When Fe2PdNi5 (Pbam, No. 55) (-1% biaxial strain in the (001) plane) is calculated with EAM (force field), the mean atomic volume is 11.6 A^3/atom.